Compound; Case; Theory; Remark; Result
fully H-covered Si(110) surface (one terminal H per first-layer Si); band of the symmetric Mo-O stretch of O bonded to Mo (one mode per cell) at the reacting site after the step Si-H* + MoO2Cl2 → Si-MoO2Cl* + HCl, simulation cell of 1.3 nm²; GGA-PBEsol; "not checked against measurements; another conformer than in r2SCAN+rVV10; a dipole slope is far from the other methods'; the product may have lower forms; rough, from few k-points"; sum of the two in-plane components of the infrared intensity per cell 220 km/mol
α-cristobalite SiO2(101) slab bearing 4.9 single silanols (≡Si-OH) per square nanometer of surface; band of the O-H stretch of weakly hydrogen-bonded OH bonded to Si (one mode per cell) at the reacting site after the step O-HfCl3* + H2Se → O-HfCl2(SeH)* + HCl (earlier: HfCl4 binds at O-H and loses Cl as HCl), simulation cell of 1.6 nm²; r2SCAN+rVV10; "not checked against measurements; the product may have lower forms"; IR intensity per cell with the field normal to the surface 220 km/mol
InGaZnO4 (amorphous, surface OH: 6.9 nm⁻²); band of the O-H stretch of hydrogen-bonded OH bonded to Al, Ga and In (one mode per cell) at the reacting site after the step O-H* + O-AlMe2* → (O)2AlMe* + CH4 (earlier: AlMe3 monomer binds at O-H and loses Me as CH4), simulation cell of 1.2 nm²; rev-vdW-DF2; "not checked against measurements; one small patch, and a learned potential made the glass; the product may have lower forms"; IR intensity per cell with the field normal to the surface 0.0 km/mol
clean Ru(0001); "band of the in-plane vibration of H bonded to three Ru (the higher in wavenumber of 2 such; one mode per cell) at the reacting site after the step EtSH → SEt* + H* (EtSH dissociates at a bond to H), simulation cell of 1.0 nm²"; rev-vdW-DF2; "not checked against measurements; the product may have lower forms"; IR intensity per cell with the field normal to the surface 0.6 km/mol
β-Si3N4(0001) surface terminated with 6.0 NH2 and 6.0 NH per nm²; band of the scissor of BH2 bonded to B and N (2 modes per cell) at the reacting site after the step N-H* + B2H6 → N-B2H5* + H2, simulation cell of 1.5 nm²; GGA-PBEsol; "not checked against measurements; the product may have lower forms; rough, from few k-points"; sum of the two in-plane components of the infrared intensity per cell 69 km/mol
aminated monoclinic-phase HfO2(001) surface with 3.8 nm⁻² bridging NH2 plus 3.8 nm⁻² bridging OH; band of the scissor of NH2 bonded to two Hf (2 modes per cell) at the reacting site after the step N-H* + HfCl4 → N-HfCl3* + HCl, simulation cell of 1.1 nm²; GGA-PBEsol; "not checked against measurements; the product may have lower forms; rough, from few k-points"; sum of the two in-plane components of the infrared intensity per cell 33 km/mol
fully H-covered Ge(111) surface (one terminal H per first-layer Ge); "band of the skeletal bend at Hf bonded to Ge and three N (mixed with the skeletal bend at N bonded to two C and Hf; torsion of CH3 bonded to N; one mode per cell) at the reacting site after the step Ge-H* + Hf(NMe2)4 → Ge-Hf(NMe2)3* + HNMe2, simulation cell of 1.2 nm²"; r2SCAN+rVV10; "not checked against measurements; the product may have lower forms"; IR intensity per cell with the field normal to the surface 11 km/mol
bare Ir(111); "band of the bend of CH bonded to two C, Ir and Pt (mixed with the C-C stretch of CH bonded to two C, Ir and Pt; C-C stretch of C bonded to three C and Pt; the highest in wavenumber of 5 such; one mode per cell) at the reacting site after the step Pt(MeCp)Me3 → C9H15Pt* + H* (Pt(MeCp)Me3 dissociates at a C-H bond of the ring's methyl), 1.0 nm² cell"; rev-vdW-DF2; "not checked against measurements; the product may have lower forms"; IR intensity per cell with the field normal to the surface 0.0 km/mol
hydroxylated α-Al2O3(0001) surface with 15.3 bridging OH groups per nm²; "band of the Al-O stretch of OH bonded to two Al (mixed with the bend of OH bonded to two Al; 2 modes per cell) at the reacting site after the step Ru(dmbd)(CO)3 → Ru(dmbd)(CO)2* + CO (dmbd = 2,3-dimethylbutadiene), simulation cell of 1.4 nm²"; rev-vdW-DF2; "not checked against measurements; the product may have lower forms; less sure, as it couples to atoms that were held"; IR intensity per cell with the field normal to the surface 47 km/mol
clean Mo(110); "band of the bend of CH bonded to two C and two Mo (the 3rd highest in wavenumber of 3 such; one mode per cell) at the reacting site after the step aniline → NHPh* + H* (aniline dissociates at a bond to H), simulation cell of 1.1 nm²"; GGA-PBEsol; "not checked against measurements; the product may have lower forms"; IR intensity per cell with the field normal to the surface 5.6 km/mol
AlN(10-10), with one NH2 on each top Al and one H on each top N; band of the less bonded N-H stretch of hydrogen-bonded NH2 bonded to Al (one mode per cell) at the reacting site after the step N-H* + HfCl4 → N-HfCl3* + HCl, 0.9 nm² cell; r2SCAN+rVV10; "not checked against measurements; noisy force constants; the product may have lower forms"; IR intensity per cell with the field normal to the surface 0.1 km/mol
hydroxylated MgO(111), bridging OH density 13.1/nm²; band of the O-H stretch of weakly hydrogen-bonded OH bonded to three Mg (2 modes per cell) at the reacting site after the step O-H* + Hf(NMe2)4 → O-Hf(NMe2)3* + HNMe2, simulation cell of 0.9 nm²; GGA-PBEsol; "not checked against measurements; the product may have lower forms; rough, from few k-points"; sum of the two in-plane components of the infrared intensity per cell 88 km/mol
otherwise clean Si0.25Ge0.75(001)-2×1; band of the Si-H stretch of SiH bonded to two Ge and Si (one mode per cell) at the reacting site before the step H* + H* → H2(g) (at neighbouring atoms of two dimers in one row (Si-H and Si-H)), simulation cell of 2.5 nm²; GGA-PBEsol; not checked against measurements; IR intensity per cell with the field normal to the surface 13 km/mol